Simulation summary

We ran HSE06 on Ta on Hf's site near the interface of monoclinic HfO2(001) on amorphous SiO2 (1.0 Å from interface 2 on the m-HfO2 side, 7-fold O-coordinated site) (remark: one site in one model; this method missed its lab check) and found that its vertical trap level, charge +1 to 0, above the monoclinic HfO2 valence band edge is 5.85 eV, its lattice relaxation energy following the vertical +1 → 0 transition is 0.99 eV, its vertical trap level, charge 0 to +1, above the monoclinic HfO2 valence band edge is 3.79 eV, its lattice relaxation energy following the vertical 0 → +1 transition is 1.08 eV and its offset ΔQ of the potential energy minima in the configuration coordinate diagram, +1/0 is 4.6 amu^½ Å.